Compound	System	Functional	Remark	lg(k_des/s⁻¹) at T = 200 °C	lg(k_des/s⁻¹) at T = 300 °C	lg(k_des/s⁻¹) at T = 400 °C
SiI₃OC(CH₃)(CHC(CH₃)(O))/NiSi(111) (Ni/Si termination)	-	detailed balance with unit sticking on rev-vdW-DF2	this method missed its lab check on binding energies; a lower, chelated state may have been missed	-4.9	-0.6	2.4
atomic Cl adsorbed on Co/Si-terminated CoSi2(110)	-	detailed balance with unit sticking on r2SCAN+rVV10//rev-vdW-DF2	the same calculation in rev-vdW-DF2 missed its lab check on binding energies	-22.6	-16.2	-11.7
Ti(CH3)2Cp2 adsorbed on Si-terminated C49-TiSi2(021) (axes a < c < b)	-	detailed balance with unit sticking on r2SCAN+rVV10//rev-vdW-DF2	the same calculation in rev-vdW-DF2 missed its lab check on binding energies	3.9	6.3	8.0
CH₃NH₂ adsorbed on the Ni(111) surface	-	detailed balance with unit sticking on optB88-vdW//rev-vdW-DF2	the same calculation in rev-vdW-DF2 missed its lab check on binding energies	4.9	6.9	8.2
HCHO* on Al/Co-terminated CoAl(110)	-	detailed balance with unit sticking on rev-vdW-DF2	this method missed its lab check on binding energies	-0.6	2.6	4.8
CH3CCH adsorbed on Si-terminated tetragonal MoSi2(112)	-	detailed balance with unit sticking on optB88-vdW//rev-vdW-DF2	the same calculation in rev-vdW-DF2 missed its lab check on binding energies	-3.8	0.0	2.6
Ta(CH3)3Cl2 adsorbed on N-terminated ε-TaN(10-11)	-	detailed balance with unit sticking on RPBE//rev-vdW-DF2	the same calculation in rev-vdW-DF2 missed its lab check on binding energies; some starts fell apart, so it may be short-lived	4.5	7.2	9.1
O2 adsorbed on Ir(111)	-	detailed balance with unit sticking on optB88-vdW//rev-vdW-DF2	the same calculation in rev-vdW-DF2 missed its lab check on binding energies	0.2	3.0	5.0
F atom adsorbed on the Al-terminated RuAl(100) surface	-	detailed balance with unit sticking on RPBE//rev-vdW-DF2	the same calculation in rev-vdW-DF2 missed its lab check on binding energies	-44.3	-34.1	-26.9
MoO₂F₂ adsorbed on the Mo(111) surface	-	detailed balance with unit sticking on r2SCAN+rVV10//rev-vdW-DF2	the same calculation in rev-vdW-DF2 missed its lab check on binding energies	-46.9	-35.6	-27.6
SiCl₄ adsorbed on the Cu(111) surface	-	detailed balance with unit sticking on r2SCAN+rVV10//rev-vdW-DF2	the same calculation in rev-vdW-DF2 missed its lab check on binding energies	10.7	11.5	12.0
CO₂ adsorbed on Si-terminated MnP-type RhSi(011) (axes b < a < c)	-	detailed balance with unit sticking on optB88-vdW//rev-vdW-DF2	the same calculation in rev-vdW-DF2 missed its lab check on binding energies	8.3	9.6	10.5
Al(Me-amd)(CH₃)₂* on mixed Al/Rh-terminated RhAl(110)	Me-amd: N,N'-dimethylacetamidinate	detailed balance with unit sticking on rev-vdW-DF2	this method missed its lab check on binding energies	4.2	7.1	9.2
Al(C₂H₅)Cl₂* on Al-terminated θ-CuAl₂(001)	-	detailed balance with unit sticking on r2SCAN+rVV10//rev-vdW-DF2	the same calculation in rev-vdW-DF2 missed its lab check on binding energies	-1.1	2.1	4.3
HCHO adsorbed on Si-terminated ZrSi2(021) (axes c < a < b)	-	detailed balance with unit sticking on r2SCAN+rVV10//rev-vdW-DF2	the same calculation in rev-vdW-DF2 missed its lab check on binding energies	-3.8	-0.2	2.3
HCN adspecies on the Si termination of tetragonal WSi₂(112)	-	detailed balance with unit sticking on r2SCAN+rVV10//rev-vdW-DF2	the same calculation in rev-vdW-DF2 missed its lab check on binding energies; the surface itself rearranges	-0.8	2.4	4.6
BH₃ adsorbed on the Ru(101̄1) surface	-	detailed balance with unit sticking on RPBE//rev-vdW-DF2	the same calculation in rev-vdW-DF2 missed its lab check on binding energies	-9.0	-4.5	-1.4
surface species SiH₃N(C(CH₃)(NCH₃))(CH₃) on Si-terminated NiSi₂(111)	-	detailed balance with unit sticking on optB88-vdW//rev-vdW-DF2	the same calculation in rev-vdW-DF2 missed its lab check on binding energies	7.3	9.3	10.7
SiCl₃CH₃(ads) on TaSi₂(101̄2) with Si termination	-	detailed balance with unit sticking on optB88-vdW//rev-vdW-DF2	the same calculation in rev-vdW-DF2 missed its lab check on binding energies	10.9	11.7	12.3
CH3CN adsorbed on Co/Si-terminated CoSi(100)	-	detailed balance with unit sticking on RPBE//rev-vdW-DF2	the same calculation in rev-vdW-DF2 missed its lab check on binding energies	11.0	11.9	12.5
Al(N(CH3)2)2(dmap) adsorbed on Al/Ni-terminated NiAl(110)	dmap: 1-dimethylamino-2-propoxide	detailed balance with unit sticking on optB88-vdW//rev-vdW-DF2	the same calculation in rev-vdW-DF2 missed its lab check on binding energies	-6.5	-1.7	1.6
CH2NH adsorbed on W(110)	-	detailed balance with unit sticking on r2SCAN+rVV10//rev-vdW-DF2	the same calculation in rev-vdW-DF2 missed its lab check on binding energies	-15.9	-10.0	-5.9
SiH₃OH(ads) on Mo₃Si(110) with Si termination	-	detailed balance with unit sticking on RPBE//rev-vdW-DF2	the same calculation in rev-vdW-DF2 missed its lab check on binding energies	7.8	9.5	10.7
SiClF₃(ads) on NbSi₂(101̄2) with Si termination	-	detailed balance with unit sticking on rev-vdW-DF2	this method missed its lab check on binding energies	13.3	13.6	13.8
AlF₃ adsorbed at the Al-terminated γ-TiAl(110) surface	-	detailed balance with unit sticking on optB88-vdW//rev-vdW-DF2	the same calculation in rev-vdW-DF2 missed its lab check on binding energies	-6.1	-2.2	0.5
CH₃C(CH₃)O adsorbed on the Rh(111) surface	-	detailed balance with unit sticking on rev-vdW-DF2	this method missed its lab check on binding energies	9.1	10.7	11.8
H₂O adsorbed on the Mo/N-terminated (001) surface of β-Mo₂N	-	detailed balance with unit sticking on rev-vdW-DF2	this method missed its lab check on binding energies	7.2	8.6	9.5
Ir(acac)(CO)2 adsorbed on Al/Ir-terminated IrAl(110)	acac: acetylacetonate	detailed balance with unit sticking on RPBE//rev-vdW-DF2	the same calculation in rev-vdW-DF2 missed its lab check on binding energies	9.6	11.2	12.3
CoCp2 adsorbed on Co(0001)	-	detailed balance with unit sticking on r2SCAN+rVV10//rev-vdW-DF2	the same calculation in rev-vdW-DF2 missed its lab check on binding energies	4.4	6.6	8.2
AlI₃* on Al/Sc-terminated Al₃Sc(111)	-	detailed balance with unit sticking on r2SCAN+rVV10//rev-vdW-DF2	the same calculation in rev-vdW-DF2 missed its lab check on binding energies	-9.5	-5.0	-1.8
AlH₂Cl(ads) on Al₃Ti(110) with Al termination	-	detailed balance with unit sticking on r2SCAN+rVV10//rev-vdW-DF2	the same calculation in rev-vdW-DF2 missed its lab check on binding energies	-5.1	-1.3	1.4
cyclo[C(CH₂CH₃)(SiCl₃)CHCHCHCH] ring adsorbed on Si-terminated IrSi(011) (b < a < c setting)	-	detailed balance with unit sticking on r2SCAN+rVV10//rev-vdW-DF2	the same calculation in rev-vdW-DF2 missed its lab check on binding energies	-3.3	0.8	3.6